DFT results

## tetragonal Ti4Pt5Pd (P4/mmm)
LDA results
remark: doubtful: it includes the strain energy of another functional's geometry
E_form: -0.80 eV per atom

## cubic MnBiO3 (Pm-3m)
LDA results
remark: doubtful: it includes the strain energy of another functional's geometry
E_form: -1.67 eV per atom

## tetragonal YHfGe (P4/nmm)
r²SCAN results
E_form: -0.76 eV per atom

## orthorhombic InGa3AsBi3 (Amm2)
MS2 results
remark: doubtful: it includes the strain energy of another functional's geometry
E_form: 0.01 eV per atom

## NbMoSe4 (P-3m1)
LDA results
E_form: -0.80 eV per atom

## rhombohedral UO2H2 (R-3m)
LDA results
E_form: -1.59 eV per atom

## TiCo2PdSi4 (Pm)
OFR2 results
remark: doubtful: it includes the strain energy of another functional's geometry
E_form: -0.39 eV per atom

## Ti8In (I4/mmm)
revTPSS results
remark: doubtful: it includes the strain energy of another functional's geometry
E_form: -0.06 eV per atom

## CuAl3As2Se2 (P-4m2)
LDA results
E_form: -0.53 eV per atom

## Zr5MnRh4 (P4/mmm)
PET-OMat-S (machine-learned potential) results
E_form: -0.66 eV per atom

## monoclinic Zr4Li (C2/m)
LDA results
remark: doubtful: it includes the strain energy of another functional's geometry
E_form: 0.13 eV per atom

## rhombohedral CdZn3Se2Te2 (R3m)
MACE-MPA-0 (machine-learned potential) results
E_form: -0.58 eV per atom

## orthorhombic Hf3Ru4Ge4 (Immm)
PET-OMat-S (machine-learned potential) results
E_form: -0.53 eV per atom

## tetragonal TaRuCo2 (I4/mmm)
r²SCAN results
E_form: -0.05 eV per atom

## orthorhombic In3P2As (Immm)
HSE06 results
remark: doubtful: it includes the strain energy of another functional's geometry
E_form: -0.03 eV per atom

## SnIrSSe3 (Pm)
BEEF-vdW results
E_form: -0.32 eV per atom

## C10H6Br2AuI4N2 (P-1)
r²SCAN results
remark: doubtful: it includes the strain energy of another functional's geometry
E_form: 0.01 eV per atom

## β-quartz silica
MACE-MPA-0+D3(BJ) (machine-learned potential) results
E_form: -2.99 eV per atom
lab value: SiO2 (α-quartz, P3121): formation enthalpy = -911 kJ/mol, or -3.15 eV/atom (298 K)

## Y5NbZn6 (Immm)
HSE06 results
remark: doubtful: it includes the strain energy of another functional's geometry
E_form: -0.26 eV per atom

## rhombohedral HgSnSTe (R3m)
TM results
remark: doubtful: it includes the strain energy of another functional's geometry
E_form: -0.24 eV per atom

## Pd2VMo2Se10 (P-3m1)
HSE06 results
remark: doubtful: it includes the strain energy of another functional's geometry
E_form: -0.38 eV per atom

## monoclinic Mn2CrSe6 (C2/m)
MACE-MPA-0 (machine-learned potential) results
remark: doubtful: it includes the strain energy of another functional's geometry
E_form: -0.47 eV per atom

## SnTe (I4/mmm)
HSE06 results
remark: doubtful: it includes the strain energy of another functional's geometry
E_form: -0.21 eV per atom
lab value: SnTe (Fm-3m): formation enthalpy = -60.67 kJ/mol

## orthorhombic Nb2PtNi3 (Pmm2)
HSE06 results
remark: doubtful: it includes the strain energy of another functional's geometry
E_form: -0.37 eV per atom